Computed values

Crystal  Space group  Theory  Tungsten electric field gradient (V_zz) [×10²¹ V/m²]  η_Q(W)
Ti4W2Si3C3  C2/c  DFT-r2SCAN  -5.66  0.33